According to LAK on r2SCAN geometries, an O atom (bonded to 4 In; 2.72 Å from the defect) at an O vacancy holding one H (charge -1; as H on metal; the missing O was bonded to 3 In; nearest metals In at 2.0 Å, In at 2.6 Å, In at 2.9 Å, Zn at 3.1 Å and In at 3.6 Å) in low-density amorphous InGaZnO4 (4.75 g/cm³) (remark: such values missed their lab check; a learned potential made the glass; metals trap two of the electrons, and in HSE06 such forms are almost never as stable as charge +1) has a quadrupole coupling C_Q of ¹⁷O of -2.29 MHz.